{"compound": "NaCuAs", "space_group": "P4/nmm", "method": "PBEsol with the coupling to phonons", "Sommerfeld constant γ [mJ/(mol K²)]": 3.76}